First-principles data

| Formula | Space group | Functional | Result |
|---|---|---|---|
| IrMn$_{5}$ | Cmmm | DFT (r2SCAN) | number of 3d electrons per manganese atom in filled states 5.6; barycentre of the filled part of the Mn 3d band referenced to the Fermi energy -3.42 eV; number of 5d electrons per iridium atom in filled states 8.2; barycentre of the filled part of the Ir 5d band referenced to the Fermi energy -3.32 eV |
| Cs$_{6}$FH$_{5}$ | C2/m | r2SCAN+rVV10 | E_above_hull 8 meV per atom; cohesion energy 2.17 eV per atom; mass density 3.79 g cm⁻³ |
| Co$_{4}$NbZn | F-43m | DFT (r2SCAN) | wavelength of the dip in reflectivity 500 nm; dip reflectivity R$_{dip}$ 51 % |
| IrSnZn | P4/nmm | DFT (r2SCAN) | average QTAIM atomic volume of Ir 19.6 Å3; average QTAIM atomic volume of Zn 13.5 Å3; average QTAIM atomic volume of Sn 20.7 Å3 |